Calculated properties

Q: What does DFT (r2SCAN) give for Cl6InKTiTl in R3?
A: The cell volume per atom is 29.5 A^3/atom.

Task: estimate the DFT (r2SCAN) result for Al2Mo3Nb3 in Immm.
Answer: mean density of states in a window of roughly ±0.2 eV centred on EF 0.513 states/eV per atom